formula & symmetry & functional & longitudinal sound speed of a polycrystal [km/s] & shear sound speed of a polycrystal [km/s] & Debye temperature from the elastic constants [K] \\
\hline
Li$_{3}$Sc$_{3}$Nb$_{2}$C$_{4}$ & #166 & PBEsol, from the elastic constants & 5.39 & 3.24 & 351 \\
NaLaAu$_{2}$Si$_{2}$ & #164 & PBE, from the elastic constants & 3.24 & 1.84 & 208 \\
fluorite-type PtGa2 & Fm-3m & PBEsol, from the elastic constants & 3.91 & 1.47 & 191 \\
RbNi2S2 & I4/mmm & r²SCAN, from the elastic constants & 4.43 & 2.61 & 321 \\